formula & system & functional & remark & result \\
\hline
dissociation of BH₂N(C(CH₃)(NCH₃))(CH₃)* into BHN(C(CH₃)(NCH₃))(CH₃)* and H* on Ru(0001) & - & optB88-vdW//rev-vdW-DF2 & the same calculation in rev-vdW-DF2 missed its lab check & reaction barrier measured from the adsorbed reactant 0.18 eV; transition-state energy referenced to the vapour-phase reactant -3.09 eV \\
Si₃N₄ (amorphous) & reaction Si-N + NH3 → Si-NH2 + H-N of one molecule with one Si-N bond, single site chosen for a low-energy TS and product: bond length 1.65 Å, Si under attack bound to 4 N, departing N bound to 3 Si with angles of 118° and 132° to that bond & r²SCAN+rVV10 & a learned potential made the glass; the attacked bond doesn't fully break & ZPE of the transition state minus that of the free gas and the empty glass 0.00 eV; ΔZPE of reaction (vs. free molecule + bare glass) 0.16 eV \\
amorphous In-Ga-Zn oxide (In:Ga:Zn = 3:1:2) & In atom (with a share of the trapped electrons; neighbours O at 2.10, 2.12, 2.13 and 2.42 Å; nearest metal In at 2.67 Å; 2.7 Å from the defect) at interstitial H (charge -1; as a hydroxyl; nearest metals Zn at 2.5 Å, Ga at 2.6 Å, Zn at 2.6 Å, Zn at 2.6 Å and In at 2.7 Å) & HSE06 on r²SCAN geometries & such values missed their lab check, which had only other elements; a learned potential made the glass; it may ionize in a larger cell; metals trap two of the electrons, and in HSE06 such forms are almost never as stable as charge +1; includes a lasting rearrangement of the glass & ¹¹⁵In quadrupole coupling C_Q (eQV_zz/h) 305 MHz; quadrupolar asymmetry 0.77 \\
amorphous InGaZnO4 of low density (5.53 g/cm³) & In atom (bonded to 6 O at 2.08 to 2.49 Å), defect-free, quenched sample 1 & r²SCAN with semicore states & such values missed their lab check, which had only other elements; a learned potential made the glass; the sign means little, as η is near 1 & ¹¹⁵In quadrupole coupling C_Q (eQV_zz/h) -151 MHz \\